First-principles data

NbV2Sb in Ama2 was studied in r2SCAN+D3(BJ), where its formation energy per atom equals -0.29 eV atom⁻¹.